Simulation summary

PET-MAD-S 1.6 (machine-learned potential) predicts that Ru7B3 [P6_3mc, #186] (under biaxial strain of -1% in the (10-10) plane) has a strain energy E_s of 2.975 meV/atom and an avg. in-plane stress (+ = tension) of -4.235 GPa.
GFN1-xTB (tight binding) gives FeSi-type CoSi (uniaxial strain ε = -3% along [110]) a strain energy E_s of 6.638 meV/atom and a uniaxial stress (+ tensile, − compressive) of -6.183 GPa.